| crystal | system | method | remark | ¹⁷O quadrupolar coupling constant C_Q [MHz] | EFG asymmetry parameter η |
|---|---|---|---|---|---|
| amorphous InGaZnO$_{4}$ | O atom (bonded to 1 Ga and 2 Zn; to 2 Ga and 2 Zn without the defect; 3.06 Å from the defect) at an O vacancy (charge +2; the missing O was bonded to 1 Ga and 3 Zn; nearest metals Zn at 2.1 Å, Zn at 2.6 Å, Zn at 2.7 Å, Ga at 2.9 Å and In at 3.5 Å) | r2SCAN meta-GGA | such values missed their lab check; a learned potential made the glass | 4.61 | 0.71 |